Computed values

| formula | system | theory | remark | ⁶⁹Ga isotropic hyperfine coupling [MHz] | ⁶⁹Ga anisotropic hyperfine parameter b (A∥ = a + 2b) [MHz] |
|---|---|---|---|---|---|
| gallium nitride (GaN) | iron–germanium complex (FeGa–GeGa), charge 0, spin 2, about C1 symmetry, nucleus: Ga with 4 N at 1.91 to 1.96 Å, 3.19 Å from the atom with the most spin | DD-PBE0 on HSE06 geometries | the isotropic part lacks core polarization | 8.85 | 0.76 |